1. tetragonal MoTa₃W₂ (P4/mmm): rSCAN DOS within ~0.2 eV of EF 0.729 states/eV per atom